Within r2SCAN-D4//ωB97X-D3(BJ), the gas-phase dissociative ionization e⁻ + ScCl2(OMe) → ScCl2 + OCH3⁺ (rearranged) + 2 e⁻ (remark: not checked against measurements) is found to have a thermochemical threshold energy at 0 K of 12.43 eV.

the electron-attachment-induced cleavage of vapor-phase MnOCl into neutral MnCl and the atomic oxygen anion was studied in r2SCAN-D4//ωB97X-D3(BJ) (remark: not checked against measurements), where its thermochemical threshold energy at 0 K equals 2.77 eV.

the reaction C2H5F(g) + e⁻ → C2H5⁻(g) + F(g) (parent molecule: fluoroethane) was studied in B2GP-PLYP-D3(BJ)//ωB97X-D3(BJ) (remark: not checked against measurements), where its thermochemical threshold energy at 0 K equals 5.07 eV.

the CO⁺ + FeI(CO) + 2e⁻ fragmentation channel of gas-phase FeI(CO)2 under electron impact was studied in ωB97M-V//ωB97X-D3(BJ) (remark: not checked against measurements), where its thermochemical threshold energy at 0 K equals 14.97 eV.

Within ωB97M-V//ωB97X-D3(BJ), the gas-phase ion-pair formation e⁻ + ReO3(OH) → ReO3⁺ + OH⁻ + e⁻ (remark: not checked against measurements; unsure, as CCSD(T) disagrees) is found to have a thermochemical threshold energy at 0 K of 13.55 eV.

the gas-phase dissociative ionization e⁻ + Zr(NMe2)(OH)2 → Zr(NMe2)(OH) + OH⁺ + 2 e⁻ was studied in PBE0-D3(BJ)//ωB97X-D3(BJ) (remark: not checked against measurements; a ground state's spin is unsure), where its thermochemical threshold energy at 0 K equals 18.57 eV.

Within ωB97M-V//ωB97X-D3(BJ), the gas-phase dissociative ionization e⁻ + nPrCOOH → nPr⁺ (rearranged) + HOCO + 2 e⁻ (parent molecule: butyric acid) is found to have a thermochemical threshold energy at 0 K of 11.14 eV.

Within ωB97M-V//ωB97X-D3(BJ), the gas-phase dissociative electron attachment e⁻ + Cu(acac)(SMe2) → Cu(SMe2) + acac⁻ (acac: acetylacetonato) (remark: not checked against measurements) is found to have a thermochemical threshold energy at 0 K of 1.46 eV.

Within CCSD(T)//ωB97X-D3(BJ), the gas-phase dipolar dissociation e⁻ + Mg(SH) → Mg⁺ + SH⁻ + e⁻ (remark: not checked against measurements) is found to have a thermochemical threshold energy at 0 K of 7.34 eV.

the gas-phase ion-pair formation e⁻ + Hhfac → CF3CCHC(O)CF3⁺ (rearranged) + OH⁻ + e⁻ (parent molecule: hexafluoroacetylacetone (enol)) was studied in r2SCAN-D4//ωB97X-D3(BJ) (remark: not checked against measurements), where its thermochemical threshold energy at 0 K equals 11.80 eV.

Within r2SCAN-D4//ωB97X-D3(BJ), the gas-phase dissociative electron attachment e⁻ + MoSF4 → MoF4 + S⁻ (remark: not checked against measurements) is found to have a thermochemical threshold energy at 0 K of 2.12 eV.

the gas-phase dissociative electron attachment e⁻ + BEtCl → BCl⁻ + C2H5 was studied in B2GP-PLYP-D3(BJ)//ωB97X-D3(BJ) (remark: not checked against measurements), where its thermochemical threshold energy at 0 K equals 2.75 eV.

Within PBE0-D3(BJ)//ωB97X-D3(BJ), the gas-phase dissociative ionization e⁻ + InH2(OMe) → InH2⁺ + OCH3 + 2 e⁻ (remark: not checked against measurements) is found to have a thermochemical threshold energy at 0 K of 9.83 eV.

Within PBE0-D3(BJ)//ωB97X-D3(BJ), the gas-phase dissociative electron attachment e⁻ + SiF3(NH2) → SiF3⁻ + NH2 (remark: not checked against measurements) is found to have a thermochemical threshold energy at 0 K of 2.61 eV.

Within B2GP-PLYP-D3(BJ)//ωB97X-D3(BJ), Cl⁺ fragment ion production via e⁻ + MoCl2(CO) → MoCl(CO) + Cl⁺ + 2e⁻ in the gas phase (remark: not checked against measurements; a ground state's spin is unsure) is found to have a thermochemical threshold energy at 0 K of 16.44 eV.

the gas-phase dissociative electron attachment e⁻ + Nb(vinyl)Cl4 → NbCl4⁻ + C2H3 was studied in r2SCAN-D4//ωB97X-D3(BJ) (remark: not checked against measurements), where its thermochemical threshold energy at 0 K equals -0.43 eV.

Within r2SCAN-D4//ωB97X-D3(BJ), the gas-phase dissociative electron attachment e⁻ + Fe(iPr-amd) → Fe⁻ + iPr-amd (iPr-amd: N,N'-diisopropylacetamidinato) (remark: not checked against measurements; a ground state's spin is unsure) is found to have a thermochemical threshold energy at 0 K of 2.63 eV.

Within ωB97M-V//ωB97X-D3(BJ), the gas-phase dissociative ionization e⁻ + Ni(CO)2(NCMe) → Ni(CO)2⁺ + MeCN + 2 e⁻ (NCMe: acetonitrile) (remark: not checked against measurements; far from the other functionals; the double hybrid and the other functionals disagree) is found to have a thermochemical threshold energy at 0 K of 8.11 eV.

the gas-phase dissociative ionization e⁻ + IrMe(CO) → IrMe⁺ + CO + 2 e⁻ was studied in r2SCAN-D4//ωB97X-D3(BJ) (remark: not checked against measurements; includes a large, rough spin-orbit shift), where its thermochemical threshold energy at 0 K equals 10.91 eV.

the gas-phase dissociative electron attachment e⁻ + PMe2(iPr) → PMe2⁻ + iPr was studied in PBE0-D3(BJ)//ωB97X-D3(BJ) (remark: not checked against measurements), where its thermochemical threshold energy at 0 K equals 2.27 eV.

the gas-phase dissociative electron attachment e⁻ + SiH2(PMe3) → SiH2⁻ + PMe3 was studied in CCSD(T)//ωB97X-D3(BJ) (remark: not checked against measurements), where its thermochemical threshold energy at 0 K equals 0.54 eV.

the electron-attachment-induced cleavage of vapor-phase WOI2 into neutral WI2 and the atomic oxygen anion was studied in ωB97M-V//ωB97X-D3(BJ) (remark: not checked against measurements), where its thermochemical threshold energy at 0 K equals 6.07 eV.

Within ωB97M-V//ωB97X-D3(BJ), the gas-phase dissociative ionization e⁻ + ZrF4(OMe2) → ZrF4 + Me2O⁺ + 2 e⁻ (remark: not checked against measurements) is found to have a thermochemical threshold energy at 0 K of 10.61 eV.

the gas-phase dissociative electron attachment e⁻ + Al(MeCp)Me2 → AlMe2 + MeCp⁻ was studied in B2GP-PLYP-D3(BJ)//ωB97X-D3(BJ) (remark: not checked against measurements), where its thermochemical threshold energy at 0 K equals 1.68 eV.